{"formula": "cubic hafnium oxide (110) on dicalcium aluminate (010)", "xc": "r²SCAN+rVV10", "work of separation [J/m²]": 2.18, "shortest distance across [Å]": 1.76, "interface dipole [eV]": -0.49}
{"formula": "strontium sulfide (100) on magnesium oxide (100)", "xc": "r²SCAN+rVV10", "work of separation [J/m²]": 0.40, "shortest distance across [Å]": 2.92, "interface dipole [eV]": -0.38}
{"formula": "diplatinum silicide (112) on bismuth oxyselenide (103)", "xc": "r²SCAN+rVV10", "remark": "this method failed a lab check: work of separation", "work of separation [J/m²]": 1.29}
{"formula": "NdZn(110) on tetragonal hafnium oxide (100)", "xc": "r²SCAN+rVV10", "remark": "this method failed a lab check: work of separation", "work of separation [J/m²]": 2.38}
{"formula": "InGaP2(001) [zincblende (100)] on bismuth oxysulfide (110)", "xc": "r²SCAN+rVV10", "work of separation [J/m²]": 0.62, "shortest distance across [Å]": 1.88, "interface dipole [eV]": 1.06}
{"formula": "I-4 Ni3P(110) on P6/mmm TaB2(10-12)", "xc": "r²SCAN+rVV10", "work of separation [J/m²]": 3.58, "shortest distance across [Å]": 2.04, "contact potential [eV]": 0.82}
{"formula": "P21/m ZrTe3(001) on P63/mmc CaIn2P2(10-10)", "xc": "r²SCAN+rVV10", "remark": "this method failed a lab check: work of separation", "work of separation [J/m²]": 0.49}
{"formula": "barium magnesium niobate (11-20) on magnesium stannide (110)", "xc": "r²SCAN+rVV10", "work of separation [J/m²]": 0.97, "shortest distance across [Å]": 1.95, "interface dipole [eV]": -0.43}
{"formula": "ferric oxide (01-12) on cubic zirconia(110)", "xc": "r²SCAN+rVV10", "work of separation [J/m²]": 1.84, "shortest distance across [Å]": 1.89, "interface dipole [eV]": 0.96}
{"formula": "R-3m PtCoO2(01-12) on R-3m ScAlCO(10-11)", "xc": "r²SCAN+rVV10", "remark": "this method failed a lab check: work of separation", "work of separation [J/m²]": 1.75}
{"formula": "MnBr2 homobilayer", "xc": "r²SCAN+rVV10", "work of separation [J/m²]": 0.195, "shear stiffness [GPa/nm]": 9.7, "gap between the layers' outermost nuclei [Å]": 3.236}
{"formula": "Hf3Te2(001) on Ca4P2O(001)", "xc": "r²SCAN+rVV10", "remark": "this method failed a lab check: work of separation", "work of separation [J/m²]": 0.48}
{"formula": "titanium digermanide (111) on silver hexafluorotantalate (001)", "xc": "r²SCAN+rVV10", "remark": "this method failed a lab check: work of separation", "work of separation [J/m²]": 0.71}
{"formula": "iridium(100) on magnesium sulfide (100)", "xc": "r²SCAN+rVV10", "remark": "this method failed a lab check: work of separation", "work of separation [J/m²]": 1.67}
{"formula": "Pt(001) on InTaO4(−111) (wolframite structure)", "xc": "r²SCAN+rVV10", "remark": "this method failed a lab check: a work of adhesion's change between two substrates", "work of separation [J/m²]": 1.33, "work of adhesion (at most twice the metal's surface energy) [J/m²]": 1.33, "contact angle [degrees]": 118}
{"formula": "tantalum(110) on zirconium monogermanide (001)", "xc": "r²SCAN+rVV10", "work of separation [J/m²]": 3.72, "shortest distance across [Å]": 2.61, "contact potential [eV]": 1.24}
{"formula": "TaMoN(001) on silver hexafluoroantimonate (100)", "xc": "r²SCAN+rVV10", "remark": "this method failed a lab check: work of separation", "work of separation [J/m²]": 2.26}
{"formula": "Fm-3m YP(100) on Fm-3m NbN(100)", "xc": "r²SCAN+rVV10", "work of separation [J/m²]": 1.21, "shortest distance across [Å]": 2.47, "contact potential [eV]": 0.91}
{"formula": "CuZn(110)/TaN-terminated tantalum nitride (0001) (ε-TaN type) interface", "xc": "r²SCAN+rVV10", "work of separation [J/m²]": 2.00, "work of adhesion (at most twice the metal's surface energy) [J/m²]": 2.00, "contact angle [degrees]": 76, "spacing [Å]": 2.09}
{"formula": "hafnium monosilicide (210) on TiAlN2(001) [rock salt (100)]", "xc": "r²SCAN+rVV10", "work of separation [J/m²]": 2.27, "shortest distance across [Å]": 2.38, "contact potential [eV]": 2.53}
{"formula": "gallium borate (10-14) on potassium aurate (011)", "xc": "r²SCAN+rVV10", "work of separation [J/m²]": 0.59, "shortest distance across [Å]": 2.01, "interface dipole [eV]": 1.23}
{"formula": "P-6m2 WN(10-10) on Pm-3m NbO(100)", "xc": "r²SCAN+rVV10", "work of separation [J/m²]": 5.18, "shortest distance across [Å]": 2.28, "contact potential [eV]": 1.74}
{"formula": "BaCu4S3(010) on strontium orthotitanate (001)", "xc": "r²SCAN+rVV10", "work of separation [J/m²]": 0.75, "shortest distance across [Å]": 2.50, "interface dipole [eV]": 0.22}
{"formula": "cobalt monoboride (110) on PtCoO2(01-12)", "xc": "r²SCAN+rVV10", "work of separation [J/m²]": 2.66, "shortest distance across [Å]": 1.48, "contact potential [eV]": 0.27}